{"compound": "an isolated pair of neutral B and Ca atoms", "system": "lowest electronic state found, spin-unrestricted", "method": "scalar-relativistic r2SCAN", "number of excess majority-spin electrons at a distance of 0.1 Å": 1, "number of excess majority-spin electrons at a distance of 0.125 Å": 1, "number of excess majority-spin electrons at a distance of 0.15 Å": 1, "number of excess majority-spin electrons at a distance of 0.2 Å": 1, "number of excess majority-spin electrons at a distance of 0.25 Å": 1, "number of excess majority-spin electrons at a distance of 0.3 Å": 1}
{"compound": "O on an outer site of N in free-standing monolayer MoSi2N4", "method": "DFT-HSE06", "remark": "such sites, shapes and spins missed their lab check", "M_tot (spin only, q = +1) [μ_B]": 0.0, "minimum O–Si distance for defect charge +1 [Å]": 1.79, "Q_B(O) at q = +1 [e]": -1.70, "M_tot (spin only, q = -1) [μ_B]": 0.0, "minimum O–Si distance for defect charge -1 [Å]": 1.62, "Q_B(O) at q = -1 [e]": -1.67}
{"compound": "HfSiO4", "space_group": "I41/amd, no. 141", "system": "N incorporated on the O sublattice (NO), charge +2, spin 1/2, about C1 symmetry, nucleus: O with 1 Si at 1.60 Å and 2 Hf at 2.14 to 2.33 Å, 2.48 Å from the atom with the most spin", "method": "DD-PBE0 on HSE06 geometries", "remark": "a lower, rearranged state exists", "¹⁷O isotropic hyperfine coupling constant [MHz]": -7.42, "axial component of the ¹⁷O hyperfine tensor, (A∥ − A_iso)/2 [MHz]": -8.94, "¹⁷O NQCC [MHz]": -2.97, "Voronoi atomic spin population ρ [electrons]": 0.049}
{"compound": "bare TiN(100) surface", "system": "reaction [C6H6N]* + MoOCl4 → Cl* + [C6H6N]MoOCl3 at a full inhibitor layer of aniline (bound by aniline → C6H6N* + ½ H2; 4.5 per nm²), 1.78 nm² cell", "method": "r2SCAN+rVV10", "remark": "not checked against measurements; other bonds change too", "adsorbed-product state energy with respect to the isolated reactants [eV]": -1.47, "ΔE_rxn (separated reactants → separated products) [eV]": -0.06}
{"compound": "hydroxylated (-111) surface of monoclinic ZrO2 with 4.5 bridging OH groups per nm²", "system": "Cl atom (in Cl2HSi; bonded to Si) of reacted SiHCl3 (split into Cl2HSi (on O and Zr) and Cl (on Zr)), coverage 0.75 per nm²", "method": "r2SCAN ΔSCF on r2SCAN+rVV10 geometries", "remark": "not checked against measurements; other products may be lower", "Cl 2p3/2 XPS chemical shift referenced to the Cl atom bonded to Si in the free SiHCl3 molecule [eV]": -3.47, "initial-state component of the Cl 2p3/2 binding energy shift with respect to Cl bound to Si in gaseous SiHCl3 [eV]": -2.17, "final-state relaxation contribution to the Cl 2p3/2 chemical shift from chlorine bonded to silicon in the free SiHCl3 molecule [eV]": -1.30}
{"compound": "a-GaZnO (Ga:Zn = 1:2)", "system": "Ga atom (neighbours O at 1.85, 1.93, 1.97 and 1.99 Å; H at 1.95 Å; nearest metal Zn at 2.90 Å; 1.95 Å from the defect) at interstitial H (charge 0; as H on metal; nearest metals Zn at 1.7 Å, Ga at 1.9 Å, Ga at 2.7 Å, Zn at 2.9 Å and Ga at 2.9 Å)", "method": "HSE06 on r2SCAN geometries", "remark": "a learned potential made the glass; the structure isn't a minimum in HSE06; this form is never the stable one in HSE06", "l = 0 component of the spin population in the atom's PAW augmentation sphere [electrons]": -0.008, "p-electron spin moment of the atom within its PAW sphere [electrons]": -0.004, "d component of the site-projected spin magnetisation (PAW sphere) [electrons]": 0.013}
{"compound": "SnO2 (P42/mnm) with Si on 6.25% of the Sn sites (1.7×10²¹ cm⁻³)", "system": "periodic array of neutral dopants, at the undoped r2SCAN lattice, no spin-orbit coupling", "method": "HSE06 on r2SCAN geometries", "remark": "not checked against measurements", "shift caused by doping in the lowest of the levels split from the top of the valence band [eV]": -0.362, "spectral weight in the lowest-energy level arising from valence band edge splitting [%]": 8, "shift of the second-lowest VBM sublevel (doped − undoped) [eV]": 0.198, "Bloch spectral weight of the second level of the split VBM in order of increasing energy [%]": 87}
{"compound": "isolated Cl⁰–Cr⁰ atom pair", "system": "lowest electronic state found, relative to the separate atoms", "method": "scalar-relativistic PBE0", "remark": "not checked against measurements", "interatomic potential at 0.2 Å [eV]": 7849.8, "interatomic potential at 0.25 Å [eV]": 5004.1, "interatomic potential at 0.3 Å [eV]": 3281.1, "interatomic potential at 0.35 Å [eV]": 2237.7, "interatomic potential at 0.4 Å [eV]": 1574.5, "interatomic potential at 0.45 Å [eV]": 1136.2}
{"compound": "bare W(110) slab", "system": "MoO2Cl2 adsorbed on a full inhibitor layer of acetic acid (bound by AcOH → C2H3O2* + ½ H2; 7.4 per nm²), less one molecule per cell,, 1.48 nm² cell", "method": "r2SCAN+rVV10", "remark": "not checked against measurements; the inhibitors move aside, over an unknown barrier", "molecular E_ads, negative for exothermic adsorption [eV]": -1.60}
{"compound": "Hf(NEtMe)4 adsorbed on α-cristobalite SiO2(101) with 4.9 single silanols per nm²", "system": "coverage 0.61 per nm², intact", "method": "ωB97M-V//r2SCAN+rVV10", "remark": "the same calculation in r2SCAN+rVV10 missed its lab check; at best metastable, as a reacted form is lower in r2SCAN+rVV10", "adsorption energy E_ads (negative = exothermic) [eV]": -1.09}
{"compound": "gaseous CI", "system": "name: iodomethylidyne radical", "method": "ωB97M-V without VV10//ωB97X-D3(BJ)", "electric dipole moment [D]": 1.76}
{"compound": "decomposition of surface-bound BH2Cl to surface-bound BHCl and hydrogen adatom on Rh(211)", "method": "harmonic transition-state theory on optB88-vdW//rev-vdW-DF2", "remark": "the same calculation in rev-vdW-DF2 missed its lab check on barriers", "log10(k_rev/s⁻¹) at 300 °C, per site at unit coverages": 9.7, "log10 of the reactive sticking probability at 300 °C": 0.0}
{"compound": "ScCd7", "space_group": "Cmcm, no. 63", "system": "r2SCAN structure, axes a < c < b", "method": "LAK", "resistivity–mean free path product for transport along a, constant-λ approximation [×10⁻¹⁶ Ω m²]": 19.2, "resistivity–mean free path product for transport along b, constant-λ approximation [×10⁻¹⁶ Ω m²]": 17.3, "c-axis ρ₀λ figure of merit in the constant-mean-free-path approximation [×10⁻¹⁶ Ω m²]": 17.3, "ratio λ/⟨σ⟩ of mean free path to direction-averaged conductivity (constant λ) [×10⁻¹⁶ Ω m²]": 17.9}
{"compound": "gas-phase ion-pair formation e⁻ + ZnH(iPr) → Zn(iPr)⁺ + H⁻ + e⁻", "method": "B2GP-PLYP-D3(BJ)//ωB97X-D3(BJ)", "remark": "not checked against measurements", "minimum energy thermochemically required for the reaction at 0 K [eV]": 9.33}
{"compound": "O₂Si-back-bonded Si dangling bond near the SiO2/Si(001) interface of model 2", "system": "0.9 Å into the amorphous SiO2 from interface 1, total charge 0, reaction: Si-H → H in one of that atom's back bonds", "method": "HISS", "remark": "one path at one site in one model; the bonds that change differ from those named; the same calculation in HSE06 missed its lab check", "ΔE_rxn [eV]": 1.29}
{"compound": "a free-standing (101) film of 8 cation layers cut from polar orthorhombic (Pca21) HfO2", "system": "polar axis c, 1×2 cell, with 1 × (F⁻ added on the positive face and O replaced by F on the negative face) per 73 Å² cell", "method": "r2SCAN+rVV10", "remark": "not checked against measurements", "mean QTAIM charge of the cations in cation plane 1 from the surface at the positive end of the polarization [e]": 2.59, "mean QTAIM charge of the cations in cation plane 2 from the surface at the positive end of the polarization [e]": 2.64, "mean QTAIM charge of the cations in cation plane 3 from the surface at the positive end of the polarization [e]": 2.66, "mean QTAIM charge of the cations in cation plane 4 from the surface at the positive end of the polarization [e]": 2.66, "mean QTAIM charge of the cations in cation plane 5 from the surface at the positive end of the polarization [e]": 2.66, "mean QTAIM charge of the cations in cation plane 6 from the surface at the positive end of the polarization [e]": 2.67}